Computed values

- ordered Rb0.5Li0.5Te0.5S1.5 (Cmcm): r2SCAN+rVV10 electron effective mass along c 0.052 m_0, electron mass parallel to the a-axis 1.5 m_0
- LaMn2P2 (I4/mmm): r²SCAN mean Bader basin volume V_Bader of La 22.6 Å³, mean Bader basin volume V_Bader of Mn 12.1 Å³, mean Bader basin volume V_Bader of P 22.9 Å³
- C18H15Cl6NO5 (P1): r2SCAN+rVV10 calculated E_gap 3.24 eV
- C10H16MgO14 (P2/m): r2SCAN+rVV10 valence-band separation Ev1 − Ev2 0.10 eV
- Rb2CaPuO6 (Fm-3m): r²SCAN mean atoms-in-molecules (AIM) charge on Rb 0.86 e, mean atoms-in-molecules (AIM) charge on Ca 1.63 e, mean atoms-in-molecules (AIM) charge on Pu 2.81 e, mean atoms-in-molecules (AIM) charge on O -1.03 e
- Rb4SnS4 (P-43n): r2SCAN+rVV10 shifted to the HSE06 gap direct absorption edge (α = 10 μm⁻¹) 4.15 eV, optical absorption coefficient for vertical transitions at a wavelength of 589 nm 0.00 per μm, ideal solar conversion efficiency of a 0.5 micron thick PV cell without phonon-assisted absorption 0.3 %
- C4H10N8O8 (P21/c): r2SCAN+rVV10 mean Bader basin volume V_Bader of C 6.8 Å³, mean Bader basin volume V_Bader of H 4.0 Å³, mean Bader basin volume V_Bader of O 15.4 Å³, mean Bader basin volume V_Bader of N 8.8 Å³
- CrIr3 (Pm-3m): r2SCAN with spin–orbit coupling spin part of the magnetisation 0.26 T
- YScTe2 (P-3m1): r2SCAN+rVV10 (remark: metallic, and in good metals electrons carry most of the heat) Pugh ratio (K/G) 1.88, longitudinal speed of sound 4.42 km s⁻¹, shear-wave speed cs 2.47 km s⁻¹, Debye-averaged speed of sound 2.75 km s⁻¹, TD 272 K, amorphous limit of the lattice thermal conductivity 0.57 W m-1 K-1
- ordered CaIn0.5Ga0.5 (Fm-3m): r²SCAN mean atoms-in-molecules (AIM) charge on Ca 1.30 e, mean atoms-in-molecules (AIM) charge on In -1.34 e, mean atoms-in-molecules (AIM) charge on Ga -1.27 e
- BiZnFeO5 (P21/c): r2SCAN+U shear modulus G 35.5 GPa, Young's modulus E 95.8 GPa, Poisson's ratio 0.35, ρ 6.17 g cm⁻³, bulk modulus under hydrostatic loading 103 GPa, universal elastic anisotropy index 0.93
- Dy2Al (Pnma): r²SCAN absorptive part ε2 of the interband dielectric function averaged from 800 to 2500 nm 36
- Ba2CuGaS4 (P21/m): r²SCAN Ba 5p electron count per atom (filled states) 6.0, occupied Ba 5p band center relative to the valence band maximum -12.63 eV, Cu 3d electron count per atom (filled states) 9.8, occupied Cu 3d band center relative to the valence band maximum -1.35 eV, Ga 4s electron count per atom (filled states) 1.0, occupied Ga 4s band center relative to the valence band maximum -8.21 eV
- Li2CeCu2S4 (C2/m): r²SCAN occupied S 3p band center relative to the valence band maximum -3.11 eV
- MnCr2O8 (P-3): r2SCAN+U+rVV10 magnetic moment per atom 0.27 μB per atom
- PdIrSe4 (P2/m): r2SCAN+rVV10 energy width ΔE of the hyperbolic window 0.00 eV, absorptive part ε2 of the interband dielectric function averaged from 800 to 2500 nm 32
- ScMgAuSn (Pmmm): HSE calculated E_gap 0.00 eV
- ordered Hf1.5Zr0.5CTe (P3m1): r²SCAN (remark: metallic, and in good metals electrons carry most of the heat) Pugh ratio (K/G) 1.45, longitudinal speed of sound 5.18 km s⁻¹, shear-wave speed cs 3.10 km s⁻¹, Debye-averaged speed of sound 3.43 km s⁻¹, TD 392 K, amorphous limit of the lattice thermal conductivity 0.93 W m-1 K-1
- BiIn4SnS8 (R3m): r2SCAN+rVV10 Sn 5s electron count per atom (filled states) 1.8, centre of gravity of the occupied Sn 5s states with respect to the Fermi energy -6.16 eV, Sn 5p electron count per atom (filled states) 1.7, S 3p electron count per atom (filled states) 4.6, centre of gravity of the occupied S 3p states with respect to the Fermi energy -3.93 eV
- La2Rh3ZnSi4 (P-4m2): r²SCAN minimum rhodium–silicon bond distance d_min 2.43 angstrom, minimum zinc–silicon bond distance d_min 2.51 angstrom, minimum lanthanum–silicon bond distance d_min 3.21 angstrom
- Sr2LaNp3N8 (Cm): r²SCAN volume 17.6 Å³ per atom
- Ni(IO3)2·4H2O (P21/c): r2SCAN+rVV10 me* (15° from [100]) 2.2 m_0, electron effective mass along the b axis 3.2 m_0, electron effective mass me* at 15° from the (001) normal 9.0 m_0
- LaY2Ag (P4mm): r²SCAN mean Bader basin volume V_Bader of La 32.3 Å³, mean Bader basin volume V_Bader of Y 27.1 Å³, mean Bader basin volume V_Bader of Ag 32.5 Å³
- In2SnMoO8 (Cmmm): r²SCAN mean Bader basin volume V_Bader of In 11.3 Å³, mean Bader basin volume V_Bader of Sn 10.5 Å³, mean Bader basin volume V_Bader of Mo 8.5 Å³, mean Bader basin volume V_Bader of O 13.3 Å³